Within r2SCAN+rVV10, monoclinic Tl2Sn2S3 in C2/c is found to have an energy separation between the two highest valence bands of 0.00 eV.
orthorhombic CH3N2ORb in Pbca was studied in r2SCAN+rVV10, where its energy separation between the two highest valence bands equals 0.00 eV.
rhombohedral KFe(CO)3(CN)3 in R-3 was studied in r2SCAN+rVV10, where its energy separation between the two highest valence bands equals 0.01 eV.
Within r2SCAN+rVV10, tetragonal KMg4Sb3 in P4/mmm is found to have an energy separation between the two highest valence bands of 0.18 eV.
Within r2SCAN+rVV10, orthorhombic SnS (stannous sulfide) in Fddd is found to have an energy separation between the two highest valence bands of 0.01 eV.
triclinic C18H13N5 in P-1 was studied in r2SCAN+rVV10, where its energy separation between the two highest valence bands equals 0.00 eV.
Within DFT-r2SCAN, trigonal LiBiMgF6 in P-31c is found to have an energy separation between the two highest valence bands of 0.57 eV.
Within DFT-r2SCAN, monoclinic AgCuV2O6 in C2/c is found to have an energy separation between the two highest valence bands of 0.00 eV.
orthorhombic KY2AgS4 in Cmcm was studied in DFT-r2SCAN, where its energy separation between the two highest valence bands equals 0.08 eV.
Within DFT-r2SCAN, orthorhombic TlBaO2Br in Cmcm is found to have an energy separation between the two highest valence bands of 0.22 eV.
FrGeCl3 in R3m was studied in r2SCAN+rVV10, where its energy separation between the two highest valence bands equals 2.45 eV.
monoclinic K2BaCd2O4 in C2/m was studied in DFT-r2SCAN, where its energy separation between the two highest valence bands equals 0.01 eV.